First-principles data

With GGA-PBEsol, we obtain for Mg2SeS [Cm] an avg. distance from Se to its 4 NNs of 2.566 angstrom and an avg. distance from S to its 4 NNs of 2.452 angstrom.